Calculated properties

compound; space group; method; remark; result
tetragonal PdRh4Ru; P4/mmm; r2SCAN; -; "d_NN(Ru–Rh) 2.67 angstrom; distance between nearest palladium atoms 2.69 angstrom; distance between nearest rhodium atoms 2.69 angstrom"
tetragonal MnRb2Cl5; I4mm; r2SCAN+U+rVV10 shifted to the HSE06 gap; -; "theoretical blueshift of the absorption onset from the bandgap 0.33 eV; direct optical absorption onset E_onset at 10 μm⁻¹ 2.25 eV; direct absorption coefficient at 589 nm 0.00 per μm; maximum theoretical PV efficiency for a 0.5-micrometer-thick absorber (direct absorption only) 14.8 %"
monoclinic Pu2Cl3F2; C2/m; r2SCAN shifted to the HSE06 gap; -; "theoretical blueshift of the absorption onset from the bandgap 0.01 eV; direct optical absorption onset E_onset at 10 μm⁻¹ 0.41 eV; direct absorption coefficient at 589 nm 2.9 per μm; maximum theoretical PV efficiency for a 0.5-micrometer-thick absorber (direct absorption only) 6.9 %"
orthorhombic Cs2CmNb2O7; Cmcm; r2SCAN; -; volume per atom 16 Å^3/atom
Sb4As3Se; Pm; r2SCAN+rVV10; -; "real part of the dielectric function at 633 nm -17; ε_2 at 633 nm 41"
NaCo2F5; Cmcm; r2SCAN+U; -; "volume dependence of the magnetic moment, ∂ln m/∂ln V 0.05; bulk modulus of elasticity 73.6 GPa"
triclinic V2FeO6; P1; r2SCAN+U; -; magnetic moment 0.0 μB per atom
triclinic CoMgP2O7; P-1; HSE06; -; maximum absolute local magnetic moment on Co (atomic-sphere integration) 2.60 μ_B
tetragonal AlMgLa2N; P4/mmm; r2SCAN; -; "shear modulus μ 46.3 GPa; E 114 GPa; Poisson's ratio (μ) 0.23; mass density 4.90 g/cm3; bulk modulus of elasticity 70.5 GPa; universal anisotropic index 0.61"
ZrNi4P2; P42/mnm; r2SCAN; -; "interband contribution to ε_2 at 3 eV 11; interband contribution to ε_2 at 5 eV 8.9"
NbNi6Zn5; P2/m; r2SCAN; -; electronic density of states at the Fermi level N(E_F) 0.44 per eV per atom
orthorhombic Ga3NiSc; Pnma; r2SCAN; -; "real part of the dielectric function at 633 nm 0.85; ε_2 at 633 nm 20"
monoclinic SnGa6Te10; C2; HSE06; -; theoretical band gap E_g 1.2 eV
tetragonal IrRh3Ca2As4; P-4m2; r2SCAN; -; "hyperbolic spectral bandwidth Δ(ħω) 0.00 eV; interband ε_2 averaged over 800–2500 nm 34"
hexagonal InTa4C2S; P-6m2; r2SCAN; -; "principal EFG component V_zz at the S site 4.81 ×10²¹ V/m²; electric field gradient asymmetry η at the sulfur nucleus 0.00; absolute value of the nuclear quadrupole coupling constant of sulfur 8.07 MHz; maximum sulfur nuclear quadrupole resonance (NQR) frequency 4.04 MHz"
tetragonal SnGaPt5; P4/mmm; r2SCAN; metallic, and in good metals electrons carry most of the heat; "Pugh's ductility index (B/G) 2.88; longitudinal wave velocity 4.20 km/s; transverse wave speed c_T 2.04 km/s; Debye-averaged speed of sound 2.30 km/s; Debye temperature θ_D 267 K; glass limit of κ_lat 0.70 W m-1 K-1"
orthorhombic Zn3PtIr2Y2La; Amm2; r2SCAN; -; "total DOS at the Fermi energy calculated with SOC 0.49 per eV per atom; cohesive energy with SOC 4.60 eV atom⁻¹"
monoclinic IrBa4Br3; P2/c; HSE06; -; theoretical band gap E_g 0.0 eV
LiCa2NpO6; R3; r2SCAN; -; "principal EFG component V_zz at the Li site 0.048 ×10²¹ V/m²; electric field gradient asymmetry η at the lithium nucleus 0.00; absolute value of the nuclear quadrupole coupling constant of lithium 0.046 MHz; maximum lithium nuclear quadrupole resonance (NQR) frequency 0.023 MHz; principal EFG component V_zz at the Np site 13.6 ×10²¹ V/m²; electric field gradient asymmetry η at the neptunium nucleus 0.00"
orthorhombic FeScGe3; Pbcm; r2SCAN; -; "d_NN(Fe–Ge) 2.47 angstrom; distance between nearest germanium atoms 2.62 angstrom; d_NN(Sc–Ge) 2.84 angstrom"
triclinic SiOCl2; P-1; r2SCAN+rVV10; -; "effective electron mass at 20° to the a* axis 0.45 m₀; electron m* at 13° relative to [01−1] 0.59 m₀; electron m* at 14° relative to [111] 0.65 m₀"
orthorhombic In4AuSr; Cmcm; r2SCAN; -; electronic density of states at the Fermi level N(E_F) 0.27 per eV per atom
tetragonal Hf2Mg; I4/mmm; r2SCAN; metallic, and in good metals electrons carry most of the heat; "Pugh's ductility index (B/G) 1.55; longitudinal wave velocity 3.79 km/s; transverse wave speed c_T 2.23 km/s; Debye-averaged speed of sound 2.48 km/s; Debye temperature θ_D 260 K; glass limit of κ_lat 0.57 W m-1 K-1"
MnAu3Te4; P-43m; HSE06; -; theoretical band gap E_g 0.0 eV
tetragonal Cu4PtPd3; P4/mmm; r2SCAN; -; ρλ along the worst axis 13.1 ×10⁻¹⁶ Ω m²
orthorhombic Al2Au3Cu2; Immm; r2SCAN; -; "mean Bader basin volume V_Bader of Cu 12.7 Å3; mean Bader basin volume V_Bader of Au 21.2 Å3; mean Bader basin volume V_Bader of Al 7.8 Å3"
monoclinic Ca2Ge2Si; C2/m; r2SCAN; -; "interband contribution to ε_2 at 0.5 eV 31; interband contribution to ε_2 at 0.75 eV 18; interband contribution to ε_2 at 1 eV 19; interband contribution to ε_2 at 1.25 eV 21; interband contribution to ε_2 at 1.5 eV 17; interband contribution to ε_2 at 2 eV 13"
tetragonal ZnPd2Ti; I4/mmm; r2SCAN; -; "mean Bader basin volume V_Bader of Ti 9.8 Å3; mean Bader basin volume V_Bader of Pd 17.9 Å3; mean Bader basin volume V_Bader of Zn 12.6 Å3"
tetragonal Al8PtSc2; P4/mmm; r2SCAN; -; "principal EFG component V_zz at the Sc site 0.20 ×10²¹ V/m²; electric field gradient asymmetry η at the scandium nucleus 0.00; absolute value of the nuclear quadrupole coupling constant of scandium 1.07 MHz; maximum scandium nuclear quadrupole resonance (NQR) frequency 0.230 MHz"
triclinic Li4Cr3C6O18; P-1; r2SCAN+U; -; "d_NN(C–O) 1.26 angstrom; d_NN(Li–O) 1.89 angstrom; d_NN(Cr–O) 1.94 angstrom"
tetragonal TcKF8; P4/nmm; HSE06; -; "theoretical minimum direct band gap 2.59 eV; theoretical band gap including spin-orbit coupling 2.54 eV"
monoclinic RbSbB2O6; Cc; r2SCAN; -; "absolute value of the nuclear quadrupole coupling constant of antimony 90.9 MHz; maximum antimony nuclear quadrupole resonance (NQR) frequency 24.6 MHz"